Calculations on an O atom (bonded to 1 In, 1 Ga and 1 Zn; 3.42 Å from the defect) at interstitial H (charge -1; as H on metal; nearest metals Zn at 1.7 Å, In at 1.9 Å, In at 3.4 Å, Zn at 3.5 Å and Ga at 3.5 Å) in low-density a-InGaZnO4 model with ρ = 4.75 g·cm⁻³ with HSE06 on r²SCAN geometries (remark: such values missed their lab check; a learned potential made the glass; usually not the lowest form at this charge; includes a lasting rearrangement of the glass) yield a ¹⁷O quadrupole coupling C_Q (eQV_zz/h) of 4.85 MHz.
With r2SCAN, we obtain for an O atom (bonded to 3 In; to 4 In without the defect; 2.96 Å from the defect) at an O vacancy (charge 0; the missing O was bonded to 1 In and 3 Zn; nearest metals In at 1.2 Å, Zn at 2.0 Å, Zn at 2.4 Å, Zn at 2.8 Å and Zn at 3.3 Å) in amorphous In-Ga-Zn-O (In:Ga:Zn = 3:1:1) (remark: such values missed their lab check; a learned potential made the glass) a ¹⁷O quadrupole coupling C_Q (eQV_zz/h) of -3.00 MHz and an asymmetry parameter η of the electric field gradient tensor of 0.71.
With r2SCAN, we obtain for an O atom (bonded to 2 In, 1 Ga and 1 Zn; 2.91 Å from the defect) at an O vacancy (charge +2; the missing O was bonded to 1 Ga and 2 Zn; nearest metals Zn at 1.9 Å, Zn at 2.1 Å, Ga at 2.6 Å, Ga at 3.1 Å and Zn at 3.2 Å) in amorphous In-Ga-Zn oxide (In:Ga:Zn = 1:1:2) (remark: such values missed their lab check; a learned potential made the glass) a ¹⁷O quadrupole coupling C_Q (eQV_zz/h) of 3.80 MHz and an asymmetry parameter η of the electric field gradient tensor of 0.48.
With r2SCAN, we obtain for an O atom (neighbours Ga at 1.84 Å (which has 4 O), Zn at 1.87 Å (3 O), Zn at 1.94 Å (4 O); 2.41 Å from the defect) at an O vacancy (charge +2; the missing O was bonded to 1 Ga and 3 Zn; nearest metals Zn at 2.1 Å, Zn at 2.2 Å, Zn at 2.3 Å, Ga at 2.4 Å and Zn at 3.5 Å) in amorphous Ga-Zn oxide (Ga:Zn = 1:5) (remark: such values missed their lab check; a learned potential made the glass; includes a lasting rearrangement of the glass) a ¹⁷O quadrupole coupling C_Q (eQV_zz/h) of 4.96 MHz and an asymmetry parameter η of the electric field gradient tensor of 0.25.
With LAK on r²SCAN geometries, we obtain for an O atom (bonded to 2 In and 1 Zn at 1.97 to 2.09 Å) in amorphous In-Ga-Zn oxide (In:Ga:Zn = 2:2:1) (defect-free, quenched sample 5) (remark: such values missed their lab check; a learned potential made the glass) a ¹⁷O quadrupole coupling C_Q (eQV_zz/h) of 3.92 MHz.
Calculations on an O atom (bonded to 4 In; 2.67 Å from the defect) at an O vacancy holding two H (charge +2; as one H on metal and a hydroxyl; the missing O was bonded to 4 In; nearest metals In at 2.0 Å, In at 2.1 Å, In at 2.4 Å, In at 2.6 Å and In at 3.5 Å) in amorphous ternary oxide containing indium and zinc in a mole ratio of 1 to 1 with HSE06 on r²SCAN geometries (remark: such values missed their lab check; a learned potential made the glass) yield a ¹⁷O quadrupole coupling C_Q (eQV_zz/h) of 2.30 MHz.
With r2SCAN, we obtain for an O atom (bonded to 1 In, 1 Ga and 2 Zn; 3.35 Å from the defect) at interstitial H (charge +1; as a hydroxyl; nearest metals Ga at 2.4 Å, Zn at 2.4 Å, Zn at 2.6 Å, Ga at 3.2 Å and Zn at 3.4 Å) in amorphous In-Ga-Zn-O (In:Ga:Zn = 1:3:6) (remark: such values missed their lab check; a learned potential made the glass) a ¹⁷O quadrupole coupling C_Q (eQV_zz/h) of -1.80 MHz and an asymmetry parameter η of the electric field gradient tensor of 0.59.
With r2SCAN, we obtain for an O atom (bonded to 2 In and 1 Ga; 3.55 Å from the defect) at an O vacancy holding two H (charge +2; as one H on metal and a hydroxyl; the missing O was bonded to 4 In; nearest metals In at 2.1 Å, In at 2.2 Å, In at 2.3 Å, In at 2.7 Å and In at 3.6 Å) in amorphous In-Ga-Zn-O (In:Ga:Zn = 4:1:1) (remark: such values missed their lab check; a learned potential made the glass; includes a lasting rearrangement of the glass) a ¹⁷O quadrupole coupling C_Q (eQV_zz/h) of 5.58 MHz and an asymmetry parameter η of the electric field gradient tensor of 0.24.